DFT results

Task: estimate the HISS result for a complex of one oxygen vacancy and 2 hydrogen atoms near the interface of Si4O5N2 on Si(001) (1.5 angstroms inside the Si4O5N2 (amorphous) from interface 1) (remark: one site in one model; one charge is only metastable; the passivant doesn't stay bonded at the defect; the same calculation in HSE06 missed its lab check).
Answer: (+2/0) charge transition level above the Si VBM -0.16 eV